Calculated properties

Task: estimate the harmonic transition-state theory on optB88-vdW//rev-vdW-DF2 result for the surface reaction CH2NH* → CH2N* + H* over θ-CuAl2(101) (Al/Cu termination) (remark: the same calculation in rev-vdW-DF2 missed its lab check on barriers).
Answer: log10 k_fwd (s⁻¹) at 200 °C 2.0, log10 k_fwd (s⁻¹) at 300 °C 4.0, log10 k_fwd (s⁻¹) at 400 °C 5.4, log10(k_rev/s⁻¹) at 300 °C, per site at unit coverages 2.8 and log10 of the reaction probability per gas-surface collision at 300 °C -0.1

Q: What does DD-PBE0 on HSE06 geometries give for a Ti dopant on an Al site adjacent to a Ga dopant on an Al site in wurtzite AlN in P63mc, no. 186 (charge 0, spin 1/2, about C1 symmetry, nucleus: Ga with 4 N at 1.93 to 1.96 Å, part of the defect, 3.19 Å from the atom with the most spin) (remark: the isotropic part lacks core polarization)?
A: The A_iso(⁶⁹Ga) is 56.7 MHz and the ⁶⁹Ga anisotropic hyperfine parameter b (A∥ = a + 2b) is 3.10 MHz.

Task: estimate the r²SCAN+rVV10 result for a single manganese adatom at an A-type step, with its square microfacet, on Al(111) (remark: the adatom is metastable, as it's lower once it enters or rearranges the surface).
Answer: nearest-neighbor Al distance at the step foot 2.63 Å and unsigned Hirshfeld atomic spin moment at the foot of the step 4.29 μ_B

Q: What does r²SCAN on HSE06 geometries give for a N dopant on an O site adjacent to a Mg dopant on a Ga site in beta-Ga2O3 in C2/m, no. 12 (charge +3, spin 1/2, on the O site with 3 Ga at a mean 1.91 Å and the Ga site with 6 O at a mean 2.00 Å, about C1 symmetry, nucleus: N with 2 O at 1.34 Å and 1 Ga at 2.17 Å, part of the defect and with the most spin) (remark: in a test radical the isotropic part was over 25% off the all-electron value)?
A: The ¹⁴N isotropic hyperfine coupling constant is 60.7 MHz and the nitrogen-14 anisotropic hyperfine parameter (A∥ − a)/2 is 38.4 MHz.

Q: What does binary-encounter-Bethe (BEB) theory on G0W0 levels//ωB97X-D3(BJ) give for gaseous Al(OEt) (name: ethoxoaluminium) (remark: not checked against measurements)?
A: The electron-impact total ionization cross section (TICS) at 10 eV is 0.348 Å², the electron-impact total ionization cross section (TICS) at 12 eV is 1.12 Å², the electron-impact total ionization cross section (TICS) at 15 eV is 2.49 Å², the electron-impact total ionization cross section (TICS) at 20 eV is 4.98 Å², the electron-impact total ionization cross section (TICS) at 30 eV is 8.29 Å² and the electron-impact total ionization cross section (TICS) at 50 eV is 10.7 Å².

Q: What does harmonic transition-state theory on RPBE//rev-vdW-DF2 give for the reaction SiH2Cl2* → SiHCl2* + H* on Si-terminated CoSi2(111) precovered with 4.0 (Cp) per nm² (1.49 nm² cell) (remark: the layer has a lower arrangement that the search missed; the layer rearranges into a higher form than its reference, and a lower one may exist)?
A: The common logarithm of the reaction probability per surface collision from the gas phase at 300 °C, layer blocking not included is -22.4.

Task: estimate the DD-PBE0 on HSE06 geometries result for N on O's site next to N on O's site in cubic Y2O3 in Ia-3 (charge -1, spin 1/2, about C2 symmetry, nucleus: Y with 5 O at 2.24 to 2.37 Å and 1 N at 2.28 Å, 2.28 Å from the atom with the most spin, mean of 2 alike) (remark: this charge is never the stable one; the isotropic part lacks core polarization).
Answer: isotropic part of the ⁸⁹Y hyperfine tensor 4.14 MHz and ⁸⁹Y dipolar hyperfine coupling constant T (A∥ = A_iso + 2T) -0.30 MHz

Q: What does rev-vdW-DF2 give for an ordered monolayer of the sulfonic acid C10H5F17O3S (R-SO3H → RSO3* + H*, R = 1H,1H,2H,2H-perfluorodecyl, H* on a surface anion) on pristine m-ZrO2(001) (3.73 molecules/nm², 1 per cell)?
A: The total number of gauche linkages in the tails is 0 per cell, the average number of molecule–surface bonds is 3 per molecule and the average O–Zr bond length (molecule–surface) is 2.42 Å.

Task: estimate the HSE06 on r²SCAN geometries result for an In atom (with a share of the trapped electrons; neighbours O at 2.06, 2.18 and 2.20 Å; nearest metal In at 2.79 Å; 2.01 Å from the defect) at an O vacancy (charge 0; the missing O was bonded to 4 In; nearest metals In at 2.0 Å, In at 2.1 Å, In at 2.5 Å, In at 2.7 Å and Ga at 3.4 Å) in amorphous mixed oxide of indium, gallium and zinc in the atomic proportions 4:1:1 (remark: such values missed their lab check, which had only other elements; a learned potential made the glass).
Answer: quadrupole coupling constant C_Q of ¹¹⁵In -355 MHz and asymmetry parameter η of the electric field gradient tensor 0.43

Task: estimate the DFT (r2SCAN) result for an In atom (bonded to 6 O; 3.69 Å from the defect) at interstitial H (charge -1; as H on metal; nearest metals Ga at 1.6 Å, In at 1.9 Å, Ga at 2.9 Å, Ga at 3.3 Å and In at 3.6 Å) in amorphous In-Ga mixed oxide with a molar In-to-Ga ratio of 1:2 (remark: not checked against measurements; a learned potential made the glass; usually not the lowest form at this charge; without the cell's charged background, about 0.2 eV higher per unit of positive charge; with the core hole its sign may differ).
Answer: In 1s XPS binding energy shift (initial-state approximation) referenced to the mean of all In sites in the defect-free film 0.22 eV and initial-state In 1s core-level shift (CLS) from the same atom's binding energy in the pristine structure 0.04 eV

Q: What does PBEsol at r²SCAN's lattice give for Be on Ga's site next to a vacancy of As in zinc-blende GaAs in F-43m (charge 0, Cs symmetry, local vibrational mode: the 2nd highest of 3, mainly a stretch of As-Be)?
A: The harmonic vibrational frequency (64-site supercell, single k-point) is 565 cm-1.

Q: What does HSE06 on r²SCAN geometries give for an H atom (of a hydroxyl; nearest O at 1.005 and 1.66 Å; its O has Zn at 2.05 Å (which has 4 O), Zn at 2.06 Å (4 O), Zn at 2.09 Å (4 O)) at interstitial H (charge +1; as a hydroxyl; nearest metals Zn at 2.3 Å, Zn at 2.4 Å, Zn at 2.8 Å, Zn at 2.9 Å and In at 2.9 Å) in amorphous mixed oxide of indium, gallium and zinc in the atomic proportions 1:3:6 (remark: such values missed their lab check, which had only other elements; a learned potential made the glass)?
A: The C_Q (e²qQ/h) of ²H is 0.185 MHz and the asymmetry parameter η of the electric field gradient tensor is 0.10.

Q: What does HSE06//r²SCAN+rVV10 give for initially bare tetragonal SrTiO3(001), SrO-ended, after replacing 0.8 O per nm² by S (1.21 nm² cell)?
A: The VBM of the upper half of the slab vs. vacuum is -4.94 eV and the vacuum-referenced CBM projected on the upper half of the slab is -1.85 eV.

Task: estimate the LDA on r²SCAN+rVV10 geometries result for a free-standing Hf0.5Zr0.5O2 slab (parent phase: non-polar orthorhombic Pbcn, orientation: (111), cation layers: 5) (indices defined for lattice constants 4.9, 5.7, 5.2 Å, hafnium and zirconium occupying alternate planes, double-sided adsorption with 1 HF per side in a 48 Å² cell) (remark: not checked against measurements).
Answer: energy of the parent bulk crystal relative to the bulk monoclinic (P21/c) phase 194.4 meV per cation

Q: What does DD-RSH-CAM give for a Pt dopant on a Ce site in ceria (CeO2) (remark: a further charge may be stable)?
A: The highest stable charge q is 6 e and the lowest charge state that is stable is -2 e.

Task: estimate the TASK on r²SCAN geometries result for Ce-doped α-Ga2O3 (R-3c) with 3.12% of the Ga sites substituted (1.3×10²¹ cm⁻³) (neutral dopants arranged periodically, fixed undoped r2SCAN cell, without spin-orbit interaction) (remark: not checked against measurements; dopant states pin the Fermi level, so the carrier count is an estimate).
Answer: calculated VBM-referenced mean energy of the in-gap impurity band (IB) for majority spin 0.25 eV, calculated E_min − E_VBM for the majority-spin impurity band in the gap 0.09 eV, calculated height of the majority-spin in-gap dopant band top above the VB edge 0.34 eV, proportion of majority-spin in-gap impurity band states occupied by electrons 100 %, Ce character of the majority-spin in-gap impurity band 7 % and contribution from the neighbours of Ce to the impurity band in the band gap (majority spin) 46 %

Q: What does optB86b-vdW on r²SCAN geometries give for a Li dopant on a Nb site in NbSi2 in P6222, no. 180 (chemical potentials bounded by the elemental phases or spontaneous vacancy formation, competing compounds not considered) (remark: not checked against measurements)?
A: The defect formation energy of dissolved Li, Nb-rich chemical potentials, bulk Li reference is 2.37 eV and the defect formation energy of dissolved Li, Si-rich chemical potentials, bulk Li reference is 0.78 eV.

Q: What does ωB97X-D3(BJ) give for the product complex of the gas-phase reaction Zr(N(CH3)2)4 + C6H5OH → Zr(OC6H5)(N(CH3)2)3 + HN(CH3)2 (singlet; second reactant: a molecular model of a phenolic hydroxyl; surface modeled: an oxidised carbon mask, or a resist)?
A: The r(Zr–N) of the scissile bond is 2.51 Å, the Zr–N Mayer BO (bond cleaved in the reaction) is 0.27, the r(H–O) of the scissile bond is 2.80 Å, the H–O Mayer BO (bond cleaved in the reaction) is 0.00, the Zr-O bond distance (bond that forms during the reaction) is 2.02 Å and the zirconium-oxygen bond order from Mayer analysis for the bond that the reaction forms is 0.75.

Q: What does r²SCAN molecular dynamics give for a recoiling Al atom in AlF3 (α-AlF3 structure, bonded to 6 F, 176-atom cell at 0 K, kicked along [-0.73 1 -0.27 0.68], 43° from pointing at a bonded neighbour, on a line that passes 0.8 Å from the F atom 3.6 Å ahead, one trajectory after a recoil of 29.7 eV)?
A: The potential energy relative to the perfect crystal at 3.86 fs is 3.98 eV, the potential energy relative to the perfect crystal at 5.43 fs is 7.03 eV, the potential energy relative to the perfect crystal at 7.07 fs is 9.19 eV, the potential energy relative to the perfect crystal at 10.74 fs is 9.41 eV, the potential energy relative to the perfect crystal at 16.18 fs is 12.09 eV and the potential energy relative to the perfect crystal at 23.73 fs is 17.02 eV.

Task: estimate the HSE06 on r²SCAN geometries result for an In atom (bonded to 6 O; 3.42 Å from the defect) at an O vacancy holding two H (charge 0; as two H on metals; the missing O was bonded to 1 In and 2 Ga; nearest metals Ga at 2.0 Å, Ga at 2.2 Å, In at 2.7 Å, In at 3.4 Å and In at 3.6 Å) in amorphous mixed oxide of indium, gallium and zinc in the atomic proportions 3:1:1 (remark: such values missed their lab check, which had only other elements; a learned potential made the glass).
Answer: quadrupole coupling constant C_Q of ¹¹⁵In -297 MHz

Task: estimate the hybrid DFT (HSE06) result for a Co dopant on a Ti site in anatase TiO2 in I41/amd, no. 141 (charge -2, spin 3/2, about C2 symmetry, nucleus: O with 2 Ti at 1.83 to 1.91 Å and 1 Co at 2.03 Å, 2.03 Å from the atom with the most spin, mean of 2 alike).
Answer: site-projected net spin of p character (PAW sphere) 0.018 electrons

Q: What does DD-r²SCAN give for a Pd dopant on a Ga site in CuAu-I ordered In0.5Ga0.5As in P-4m2, no. 115 (net magnetization 0 μB (q = +1), 1 μB (q = 0)) (remark: such barriers missed their lab check, and real ones can be far lower)?
A: The Eb (Marcus), electron capture, q = +1 is 1.31 eV, the classical thermal barrier for hole capture from the 1D configuration-coordinate model, starting charge state 0 is 0.02 eV and the Marcus-theory energy barrier to hole capture, initial charge 0 is 0.02 eV.

Q: What does r²SCAN+rVV10 give for a Mg atom (bonded to 2 C, and to 4 W of the surface) of intact adsorbed MgCp2 on clean W(110) surface (at a coverage of 0.88/nm²) (remark: partly dissociated, with a bond stretched by over 18%)?
A: The bond distance R(Mg–C) is 2.25 Å, the minimum Mg–W bond distance to the substrate is 2.79 Å, the distance from Mg to the farthest surface W atom bonded to it is 3.00 Å and the vertical distance above the highest heavy atom of the adsorbate-free surface is 2.2 Å.

Task: estimate the RPBE on r²SCAN geometries result for a Ge dopant on a Sc site in AlSc in Pm-3m, no. 221 (remark: not checked against measurements).
Answer: heat of solution of germanium (references: bulk Ge and bulk Sc) 1.25 eV

Q: What does rev-vdW-DF2 give for the band of the symmetric N-C stretch of CH3 bonded to N (one mode per cell) at the reacting site before the step O-H* + (O)2Hf(C5H5)(NMe2)* → (O)3Hf(C5H5)* + HNMe2 (earlier: HfCp(NMe2)3 binds at O-H and loses NMe2 as HNMe2, then the grafted group loses NMe2 as HNMe2 to another O-H) on amorphous SiO2 surface model (OH coverage = 4.1 nm⁻²) (simulation cell of 1.5 nm²) (remark: not checked against measurements; one small patch, and a learned potential made the glass)?
A: The integrated IR absorption intensity per cell, polarised along the surface normal is 4.8 km/mol.

Q: What does r²SCAN+rVV10 on rescaled rev-vdW-DF2 geometries give for outward H migration at the mixed Si/Ti termination of C54-TiSi2(131) (axes a < b < c, the most weakly bound atom of an adsorbed layer of 9.5 H atoms/nm² (7 per cell), with the others left on the surface, from its most stable site up to 2.15 Å deep to that on the surface) (remark: not checked against measurements)?
A: The Ea (overall, without ZPE) is 0.20 eV.

Task: estimate the RPBE on r²SCAN geometries result for vacancy-mediated migration of Bi in Pd2Si in P-62m, no. 189 (on the Pd sublattice, in a pair with one Pd vacancy) (remark: not checked against measurements; the host rearranges differently round the pair and the lone vacancy).
Answer: impurity–vacancy binding energy (positive if attractive) 0.45 eV

Q: What does TASK give for a near-interface V_O–F defect in the o-Hf0.5Zr0.5O2(100)/a-SiO2 stack (1.8 Å from interface 1, on the orthorhombic Hf0.5Zr0.5O2 side) (remark: one site in one model; the same calculation in HSE06 missed its lab check)?
A: The ε(+1/0) − E_VBM (orthorhombic Hf0.5Zr0.5O2) is 4.86 eV.

Q: What does LAK ΔSCF on r²SCAN geometries give for an In atom (neighbours O at 2.05, 2.11, 2.17, 2.25, 2.27 and 2.55 Å; nearest metal Zn at 3.14 Å; 2.74 Å from the defect) at interstitial H (charge +1; as a hydroxyl; nearest metals Zn at 2.4 Å, In at 2.6 Å, In at 2.7 Å, Zn at 2.9 Å and Zn at 3.0 Å) in amorphous mixed oxide of indium, gallium and zinc in the atomic proportions 1:1:2 (remark: not checked against measurements; a learned potential made the glass; without the cell's charged background, about 0.2 eV higher per unit of positive charge)?
A: The In 3d XPS binding energy shift vs. the mean over In atoms in the defect-free film is 0.43 eV.

Task: estimate the DFT (LDA) result for a bilayer of H-WSTe (S-W-Te from the bottom) on H-WSTe (Te-W-S from the bottom) in AbA AcA stacking (stacking written from the bottom layer up, anion sites capitalized) (remark: not checked against measurements).
Answer: energy relative to AbA BaB stacking 65.64 meV per unit cell and interlayer spacing d (between the facing atomic planes) 3.560 Å

Q: What does r²SCAN on r²SCAN+rVV10 geometries give for a surface O atom (bonded to H and Ga, and to Zn of the adsorbate; donating an H bond to O; level with the adsorbate-free surface's top heavy atom) beside intact adsorbed ZnEt2 on am-InGaZnO4 with a surface OH concentration of 6.9 per nm² (at a coverage of 0.43/nm²) (remark: one small patch, and a learned potential made the glass; the surface is metastable, as it has a lower form)?
A: The ground-state Bader charge of O is -1.30 e and the Bader charge of O with the core hole (hole charge included) is -0.86 e.

Task: estimate the HSE06 ΔSCF on r²SCAN geometries result for a Zn atom (neighbours O at 1.87, 1.91, 2.07, 2.15 and 2.46 Å; nearest metal Ga at 2.72 Å; 2.26 Å from the defect) at interstitial H (charge +1; as a hydroxyl; nearest metals Zn at 2.3 Å, Zn at 2.3 Å, Zn at 2.5 Å, Zn at 2.6 Å and Zn at 2.6 Å) in amorphous Ga-Zn mixed oxide with a molar Ga-to-Zn ratio of 1:5 (remark: not checked against measurements; a learned potential made the glass; without the cell's charged background, about 0.2 eV higher per unit of positive charge).
Answer: Zn 2p XPS binding energy shift vs. the mean over Zn atoms in the defect-free film 0.11 eV